Compound & Case & Functional & Remark & Result \\
\hline
amorphous InGaZnO4 of low density (5.24 g/cm³) & Zn atom (bonded to 4 O; 3.76 Å from the defect) at interstitial H (charge +1; as a hydroxyl; nearest metals Ga at 2.3 Å, Zn at 2.6 Å, Zn at 2.8 Å, Ga at 3.3 Å and In at 3.5 Å) & DFT-r2SCAN & such values missed their lab check; a learned potential made the glass & ⁶⁷Zn quadrupolar coupling constant C_Q -20.5 MHz; quadrupole asymmetry parameter η 0.17 \\
amorphous In-Ga-Zn oxide (In:Ga:Zn = 2:1:1) & Zn atom (bonded to 3 O; to 4 O without the defect; 2.53 Å from the defect) at interstitial H (charge -1; as a hydroxyl; nearest metals Zn at 2.5 Å, Zn at 2.6 Å, In at 2.6 Å, In at 2.8 Å and Ga at 2.8 Å) & HSE06 on r²SCAN geometries & such values missed their lab check; a learned potential made the glass; metals trap two of the electrons, and in HSE06 such forms are almost never as stable as charge +1; includes a lasting rearrangement of the glass & ⁶⁷Zn quadrupolar coupling constant C_Q -20.2 MHz \\
In-Ga-Zn oxide (amorphous, 1:1:4 metal atomic ratio) & Zn atom (bonded to 5 O; 3.85 Å from the defect) at an O vacancy holding one H (charge +1; as H on metal; the missing O was bonded to 2 Ga and 1 Zn; nearest metals Zn at 1.9 Å, Ga at 1.9 Å, Ga at 1.9 Å, Ga at 3.2 Å and Ga at 3.4 Å) & LAK on r²SCAN geometries & such values missed their lab check; a learned potential made the glass; the sign means little, as η is near 1 & ⁶⁷Zn quadrupolar coupling constant C_Q -30.3 MHz \\
In-Ga-Zn oxide (amorphous, 5:1:6 metal atomic ratio) & Zn atom (bonded to 5 O; to 4 O without the defect; 3.63 Å from the defect) at an O vacancy (charge 0; the missing O was bonded to 1 In and 3 Zn; nearest metals In at 1.5 Å, Zn at 1.5 Å, Zn at 2.4 Å, Zn at 2.9 Å and In at 3.5 Å) & DFT-r2SCAN & such values missed their lab check; a learned potential made the glass; it may ionize in a larger cell & ⁶⁷Zn quadrupolar coupling constant C_Q 15.4 MHz; quadrupole asymmetry parameter η 0.29 \\
amorphous Ga-Zn oxide (Ga:Zn = 1:5) & Zn atom (bonded to 4 O at 1.89 to 2.13 Å) (the higher in coupling of 2 such), defect-free, quenched sample 1 & LAK on r²SCAN geometries & such values missed their lab check; a learned potential made the glass & ⁶⁷Zn quadrupolar coupling constant C_Q 34.8 MHz \\
In-Ga-Zn oxide (amorphous, 1:2:1 metal atomic ratio) & Zn atom (neighbours O at 1.94, 1.94 and 1.96 Å; H at 1.74 Å; nearest metal Zn at 3.14 Å; 1.74 Å from the defect) at an O vacancy holding one H (charge +1; as H on metal; the missing O was bonded to 1 In, 2 Ga and 1 Zn; nearest metals Zn at 1.9 Å, In at 2.0 Å, Ga at 2.4 Å, Ga at 2.9 Å and Ga at 3.2 Å) & LAK on r²SCAN geometries & such values missed their lab check; a learned potential made the glass; includes a lasting rearrangement of the glass & ⁶⁷Zn quadrupolar coupling constant C_Q 17.7 MHz; quadrupole asymmetry parameter η 0.47 \\
In-Ga-Zn oxide (amorphous, 4:2:3 metal atomic ratio) & Zn atom (bonded to 4 O at 1.91 to 2.04 Å), quenched, defect-free, sample ID 2 & r²SCAN with semicore states & such values missed their lab check; a learned potential made the glass & ⁶⁷Zn quadrupolar coupling constant C_Q -19.2 MHz \\
In-Ga-Zn oxide (amorphous, 3:1:2 metal atomic ratio) & Zn atom (neighbours O at 1.99, 2.06, 2.09 and 2.44 Å; H at 1.71 Å; nearest metal Zn at 2.85 Å; 1.71 Å from the defect) at interstitial H (charge -1; as H on metal; nearest metals Zn at 1.7 Å, In at 1.9 Å, In at 2.8 Å, Zn at 3.0 Å and Zn at 3.2 Å) & LAK on r²SCAN geometries & such values missed their lab check; a learned potential made the glass; usually not the lowest form at this charge; includes a lasting rearrangement of the glass & ⁶⁷Zn quadrupolar coupling constant C_Q -13.5 MHz; quadrupole asymmetry parameter η 0.13 \\
In-Ga-Zn oxide (amorphous, 1:1:2 metal atomic ratio) & Zn atom (bonded to 4 O; to 3 O without the defect; 3.69 Å from the defect) at interstitial H (charge -1; as H on metal; nearest metals Zn at 1.7 Å, Zn at 1.8 Å, Ga at 2.2 Å, Zn at 2.9 Å and Zn at 3.1 Å) & DFT-r2SCAN & such values missed their lab check; a learned potential made the glass; usually not the lowest form at this charge; includes a lasting rearrangement of the glass & ⁶⁷Zn quadrupolar coupling constant C_Q -22.0 MHz; quadrupole asymmetry parameter η 0.34 \\
In-Ga-Zn oxide (amorphous, 2:2:1 metal atomic ratio) & Zn atom (neighbours O at 1.92, 1.94, 1.97 and 1.99 Å; nearest metal Ga at 3.16 Å; 2.46 Å from the defect) at interstitial H (charge +1; as a hydroxyl; nearest metals Zn at 2.5 Å, Zn at 2.7 Å, Ga at 2.8 Å, In at 2.8 Å and In at 2.9 Å) & LAK on r²SCAN geometries & such values missed their lab check; a learned potential made the glass & ⁶⁷Zn quadrupolar coupling constant C_Q -12.9 MHz; quadrupole asymmetry parameter η 0.80 \\
a-In-Zn-O (cation ratio In:Zn = 1:3) & Zn atom (bonded to 4 O at 1.98 to 2.05 Å), quenched, defect-free, sample ID 1 & r²SCAN with semicore states & such values missed their lab check; a learned potential made the glass & ⁶⁷Zn quadrupolar coupling constant C_Q 22.6 MHz \\
In-Ga-Zn oxide (amorphous, 2:1:3 metal atomic ratio) & Zn atom (bonded to 4 O; 3.62 Å from the defect) at an O vacancy holding one H (charge -1; as H on metal; the missing O was bonded to 2 In, 1 Ga and 1 Zn; nearest metals In at 2.1 Å, Zn at 2.1 Å, Ga at 2.1 Å, In at 2.2 Å and Zn at 3.3 Å) & LAK on r²SCAN geometries & such values missed their lab check; a learned potential made the glass; metals trap two of the electrons, and in HSE06 such forms are almost never as stable as charge +1; includes a lasting rearrangement of the glass & ⁶⁷Zn quadrupolar coupling constant C_Q -22.0 MHz \\
In-Ga-Zn oxide (amorphous, 1:3:6 metal atomic ratio) & Zn atom (bonded to 4 O at 1.92 to 2.07 Å), quenched, defect-free, sample ID 4 & DFT-r2SCAN & such values missed their lab check; a learned potential made the glass & ⁶⁷Zn quadrupolar coupling constant C_Q 18.9 MHz; quadrupole asymmetry parameter η 0.79 \\